Simulation summary

* Ni6MoO8 (space group Fm-3m): r2SCAN+U mass per unit volume 6.38 g/cc, energy above the lowest-energy combination of other phases 110 meV/atom
* CuB9N9I (space group P-6, no. 174): DFT (r2SCAN) mass per unit volume 2.91 g/cc, energy above the lowest-energy combination of other phases 15 meV/atom, cohesive energy per atom 6.45 eV atom⁻¹
* Cs12Ag2S5 (space group C2/m, no. 12): DFT (PBE) mass per unit volume 3.17 g/cc, cohesive energy per atom 2.29 eV atom⁻¹
* samarium oxide bromide (SmOBr) (space group P4/nmm, no. 129): optB86b-vdW mass per unit volume 6.67 g/cc, energy above the lowest-energy combination of other phases -130 meV/atom [experiment: density 6.616 g/cm³]
* CaHgPdF6 (space group R-3): DFT (r2SCAN) mass per unit volume 5.25 g/cc, energy above the lowest-energy combination of other phases 116 meV/atom, cohesive energy per atom 3.63 eV atom⁻¹
* LiH5TeO6 (space group P1, no. 1): DFT (r2SCAN) mass per unit volume 3.56 g/cc, energy above the lowest-energy combination of other phases 28 meV/atom, cohesive energy per atom 3.69 eV atom⁻¹
* Eu2Ir2HgSn3 (space group Cm, no. 8): DFT (r2SCAN) mass per unit volume 11.21 g/cc, energy above the lowest-energy combination of other phases 42 meV/atom, cohesive energy per atom 4.17 eV atom⁻¹, D(EF) 0.79 per eV per atom
* KZnSb (space group P4/nmm, no. 129): DFT (PBE) mass per unit volume 4.20 g/cc, energy above the lowest-energy combination of other phases 43 meV/atom, cohesive energy per atom 1.92 eV atom⁻¹, D(EF) 0.18 per eV per atom
* Ba2TlO (space group Cmme, no. 67): DFT (PBE) mass per unit volume 5.30 g/cc, energy above the lowest-energy combination of other phases 59 meV/atom, cohesive energy per atom 3.63 eV atom⁻¹, D(EF) 0.56 per eV per atom
* HgIn (space group R-3m, no. 166): DFT (r2SCAN) mass per unit volume 10.16 g/cc, cohesive energy per atom 1.45 eV atom⁻¹, D(EF) 0.43 per eV per atom
* Ca2BiO2(AsO4) (space group Cmc21, no. 36): DFT (r2SCAN) mass per unit volume 5.20 g/cc, cohesive energy per atom 4.94 eV atom⁻¹
* Bi3O4Br (space group P2/c, no. 13): r2SCAN+rVV10 mass per unit volume 8.34 g/cc, energy above the lowest-energy combination of other phases 11 meV/atom, cohesive energy per atom 3.91 eV atom⁻¹